DFT results

At the r²SCAN level, neutral Bi on the Ga site (Bi$_\text{Ga}$) in cubic ZnGaBi [No. 216] (24-atom supercell, elemental reference states) (remark: doubtful) shows a defect formation energy of 0.59 eV. According to PET-MAD-S 1.6 (machine-learned potential), neutral Al on the Sb site (Al$_\text{Sb}$) (next to 3 Al and 1 In) in monoclinic In$_{3}$Al$_{4}$As$_{5}$Sb$_{2}$ [No. 8] (42-atom supercell, elemental reference states) has a defect formation energy of 2.48 eV. According to PBEsol, a neutral Li vacancy defect (Vac$_\text{Li}$) in tetragonal RbLiCdS$_{2}$ [No. 119] (25-atom supercell, elemental reference states) has a defect formation energy of 3.06 eV. According to PET-OMat-S (machine-learned potential), a neutral Ir vacancy defect (Vac$_\text{Ir}$) (next to 2 Mg and 10 Zn) in monoclinic Mg$_{2}$Ir$_{3}$Zn$_{6}$ [No. 12] (33-atom supercell, elemental reference states) has a defect formation energy of 0.97 eV.